Within DD-r2SCAN, a vanadium atom occupying a Hf lattice site in m-HfO2 (lowest-energy structure taken separately for each charge) (remark: the supercell may bias an open shell's anisotropy; not checked against measurements) is found to have a biaxial strain coefficient of the formation energy ((001) plane, tensile strain positive) in charge state -1, Fermi energy at the valence-band maximum of 34 meV/% and a strain coefficient of the formation energy for uniaxial stress along [100], tension positive, charge state q = -1, E_F = VBM of -34 meV/%.

Within HSEsol, a Cd atom occupying an Al lattice site in sapphire (Al2O3) (lowest-energy structure taken separately for each charge) (remark: the supercell may bias an open shell's anisotropy; not checked against measurements) is found to have a biaxial strain coefficient of the formation energy, (001) plane, tensile strain positive, charge state q = 0 of -299 meV/%, a dE_f/dε for uniaxial stress ∥ [100] (ε > 0 in tension, q = 0, min. over orientations) of -124 meV/% and a dE_f/dε for uniaxial stress ∥ [100] (ε > 0 in tension, q = 0, max. over orientations) of -81 meV/%.